First-principles data

[RPBE + dilute-defect thermodynamics with r²SCAN vibrations] Al2Ca in Fd-3m, interstitial Al, Al-Al dumbbell on Al's site, lowest such form found (remark: not checked against measurements): log10 ceq (per lattice site) at 400 °C, stoichiometric composition = -17.0, lg cd at thermal equilibrium, 400 °C, +0.2 at.% Al off stoichiometry, cd per lattice site = -15.1, lg cd at thermal equilibrium, 400 °C, +0.2 at.% Ca off stoichiometry, cd per lattice site = -19.4
[RPBE + dilute-defect thermodynamics with r²SCAN vibrations] MoSi2 in I4/mmm, #139, vacant Mo site (remark: the same calculation in r2SCAN missed its lab check on diffusion in compounds; may not be converged with the cell's size): log10 ceq (per lattice site) at 400 °C, stoichiometric composition = -15.2, lg cd at thermal equilibrium, 400 °C, +0.2 at.% Mo off stoichiometry, cd per lattice site = -34.6, lg cd at thermal equilibrium, 400 °C, +0.2 at.% Si off stoichiometry, cd per lattice site = -2.5